{"formula": "hcp Rb", "sg": "P63/mmc", "xc": "MACE-MPA-0 (machine-learned potential)", "ΔE vs. BCC [meV/atom]": -9.35}